PBEsol on r2SCAN+rVV10 geometries gives anatase TiO2 with 1 Y for Ti and 1 interstitial Li in 16 formula units (lowest arrangement found, stress-free, space group P1, the ideal anatase cell's axes a ≤ b) (remark: not checked against measurements) an average oxygen Born charge along a of -3.14 e, a ⟨Z*bb⟩ of O of -3.12 e, a mean O Born charge Z* parallel to the c axis of -2.78 e, an average lithium Born charge along a of 0.97 e, a ⟨Z*bb⟩ of Li of 0.93 e and a mean Li Born charge Z* parallel to the c axis of 0.95 e.